Computed values

- MoTe2 [P63/mmc], wavelength: 1550: HSE06 with independent particles HSE06 absorption coefficient at 1550 nm 0 per μm, HSE06 high-frequency dielectric constant in the independent-particle approximation 15.56; vs expt.: electronic permittivity = 20.3 (2H, in the basal plane, infrared reflectivity)